DFT results

Pd13Sn2 (P-1), neutral Pd-on-Sn antisite, 30-atom cell by DFT-r2SCAN => electronic density of states near the Fermi level (within about 0.4 eV) 1.177 states/eV per atom